Calculated properties

WTaCsO₆ (Ima2); r²SCAN; total magnetic moment per atom: 0.0 μB per atom
Al₂Mg₂BaN₄ (P4/m); PBE; total magnetic moment per atom: 0.0 μB per atom
VBaNaO₄ (P3̄m1); r²SCAN+U; total magnetic moment per atom: 0.0 μB per atom
K3InF6 (P21/c); PBE; total magnetic moment per atom: 0.0 μB per atom
rocksalt HoSe (Fm3̄m); PBE (remark: 4f moments left out); total magnetic moment per atom: 0.0 μB per atom
Rb2Ba9O9 (I4/mmm); r²SCAN; total magnetic moment per atom: 0.0 μB per atom
CuGe₄P₃ (P222₁); r²SCAN; total magnetic moment per atom: 0.0 μB per atom
WO₃ (P4/nmm); r²SCAN+rVV10; total magnetic moment per atom: 0.0 μB per atom